Computed values

## Ba4Ce3O10 in #139
r²SCAN shifted to the HSE06 gap results
direct absorption onset at α = 1 μm⁻¹: 4.82 eV
calculated absorption onset energy minus bandgap: 0.48 eV
direct absorption onset at α = 10 μm⁻¹: 5.04 eV
α_direct at λ = 589 nm: 0.00 per μm
ideal solar cell efficiency η (thickness L = 0.5 μm, direct absorption): 0.0 %

## S2SbTi in #166
r2SCAN results
ΔHf: -1.0 eV per atom

## As2O11Te3 in #2
r²SCAN+rVV10 results
number of electrons in occupied 4s states per As atom: 0.5
VBM-referenced center of mass of the occupied As 4s partial DOS: -9.13 eV
number of electrons in occupied 4p states per As atom: 1.2
VBM-referenced center of mass of the occupied As 4p partial DOS: -5.17 eV
number of electrons in occupied 5s states per Te atom: 1.5
VBM-referenced center of mass of the occupied Te 5s partial DOS: -8.13 eV

## AmO7Ta2 in #12
HSE06 results
calculated minimum direct band gap: 1.99 eV

## BaBr6Hg in #10
r²SCAN+rVV10 shifted to the HSE06 gap results
nb(589 nm): 1.92
refractive index (589 nm, 43° from c): 1.98
real part of the refractive index at 589 nm with the electric field 34° off the a axis: 3.37

## CaGaHSn in #156
r²SCAN shifted to the HSE06 gap results
ordinary index no at 589 nm (E ⊥ c): 5.26
refractive index nc at 589 nm: 4.18

## Cs2O5Sb2 in #1
r²SCAN shifted to the HSE06 gap results
direct absorption onset at α = 1 μm⁻¹: 4.84 eV
calculated absorption onset energy minus bandgap: 0.16 eV
direct absorption onset at α = 10 μm⁻¹: 4.91 eV
α_direct at λ = 589 nm: 0.00 per μm
ideal solar cell efficiency η (thickness L = 0.5 μm, direct absorption): 0.0 %

## α-neptunium
r2SCAN results
reflectivity (450 nm): 62 %
reflectivity (550 nm): 64 %
reflectivity (633 nm): 65 %
reflectivity (650 nm): 65 %

## Au3In2Pd2 in #12
r2SCAN results
average volume of palladium atoms by Bader partitioning: 16.8 Å³
average volume of gold atoms by Bader partitioning: 19.6 Å³
average volume of indium atoms by Bader partitioning: 15.5 Å³

## BaNi2Sn2 in #12
r2SCAN results
interband part of Im ε(ω) at a photon energy of 0.5 eV: 37
interband part of Im ε(ω) at a photon energy of 0.75 eV: 33
interband part of Im ε(ω) at a photon energy of 1 eV: 33
interband part of Im ε(ω) at a photon energy of 1.25 eV: 23
interband part of Im ε(ω) at a photon energy of 1.5 eV: 19
interband part of Im ε(ω) at a photon energy of 2 eV: 9.7

## CoFe7 in #10
r2SCAN results
μ_0M_s: 2.54 T
spin polarisation at the Fermi level: -60 %

## Rh4SbSi3 in #6
r2SCAN results
K0: 182 GPa

## AlAu5In4 in #1
r2SCAN results
gold 5d density of states at the Fermi energy per eV per gold atom: 0.073
indium 5s density of states at the Fermi energy per eV per indium atom: 0.13
indium 5p density of states at the Fermi energy per eV per indium atom: 0.33
aluminum 3p density of states at the Fermi energy per eV per aluminum atom: 0.30

## Cl3La3NpO6 in #176
r2SCAN results
V/N: 17 A^3/atom

## BaMg2N2 in #164
HSE06 results
calculated minimum direct band gap: 2.29 eV
calculated band gap including spin-orbit coupling: 1.94 eV

## La4PdIn3 in P4/mmm
r2SCAN results
average volume of lanthanum atoms by Bader partitioning: 25.2 Å³
average volume of palladium atoms by Bader partitioning: 27.7 Å³
average volume of indium atoms by Bader partitioning: 35.1 Å³

## Ag3Sc2Te6Y in #12
r²SCAN+rVV10 results
elastic modulus c46: 3.6 GPa

## BaMg9Zn3 in #12
r2SCAN results
barium 5d density of states at the Fermi energy per eV per barium atom: 1.07
zinc 3d density of states at the Fermi energy per eV per zinc atom: 0.004

## Mg2Co12As7 in P-6
r2SCAN results
magnetic moment per atom: 0.4 μ_B/atom

## BiInPd2Ti2 in #122
r²SCAN shifted to the HSE06 gap + SOC results
ordinary index no at 589 nm (E ⊥ c): 4.22
refractive index nc at 589 nm: 4.09

## Cu2NiO4 in #88
HSE06 results
largest absolute integrated magnetization in any Ni atomic sphere: 1.73 μB

## AlMnPdRh in #119
r2SCAN results
plasma energy ħω_p: 3.52 eV
rms electron group velocity at EF: 6.62 ×10⁵ m/s
ρλ: 26.8 ×10⁻¹⁶ Ω m²
lowest free-carrier plasma energy: 3.38 eV
maximum plasma frequency: 3.78 eV
ρλ along the most favorable axis: 23.2 ×10⁻¹⁶ Ω m²

## CuF6Ta in #12
r²SCAN+rVV10 results
ΔHf: -2.9 eV per atom

## IrO12Y6 in #148
r2SCAN results
calculated electronic band gap: 1.1 eV

## K4ReO4 in C2/m
r2SCAN results
number of electrons in occupied 3p states per K atom: 5.9
VBM-referenced center of mass of the occupied K 3p partial DOS: -15.13 eV
number of electrons in occupied 5d states per Re atom: 4.6
VBM-referenced center of mass of the occupied Re 5d partial DOS: -4.42 eV
number of electrons in occupied 2p states per O atom: 5.0
VBM-referenced center of mass of the occupied O 2p partial DOS: -4.34 eV

## AgRh4Te8 in #216
r²SCAN+rVV10 results
number of electrons in occupied 5p states per Te atom: 4.1
DOS-weighted average of E − EF over occupied Te 5p states: -3.23 eV

## Cl15FePa6 in #139
r²SCAN+U+rVV10 results
electron density-of-states effective mass: 15 m0
effective density of states in the conduction band at 300 K: 1.4e+21 cm^-3
energy separation to the next conduction band of the same spin: 0.00 eV
density of states effective mass of holes: 14 m0
Nv at 300 K: 1.3e+21 cm^-3
valence-band separation Ev1 − Ev2 within the VBM spin channel: 0.04 eV

## In4IrPtY2 in #38
r2SCAN results
reflectivity (450 nm): 50 %
reflectivity (550 nm): 52 %
reflectivity (633 nm): 53 %
reflectivity (650 nm): 54 %

## AcRb2Se4U in #10
r²SCAN+rVV10 results
V/N: 34 A^3/atom

## GeNi2S3 in #9
HSE06 results
calculated electronic band gap: 0.5 eV

## Au4Ba5Zn in #123
r2SCAN results
modulus of rigidity: 14.8 GPa
E: 38.6 GPa
lateral contraction ratio ν: 0.31
mass density: 7.96 g cm⁻³
B: 33.2 GPa
Ranganathan–Ostoja-Starzewski anisotropy index: 0.04

## Ag2BaO4 in #88
r2SCAN results
electron density-of-states effective mass: 10 m0
effective density of states in the conduction band at 300 K: 8.4e+20 cm^-3
spacing of the two lowest CBs: 0.09 eV
hole effective mass mp*: 5.7 m0
density of states effective mass of holes: 13 m0
Nv at 300 K: 1.2e+21 cm^-3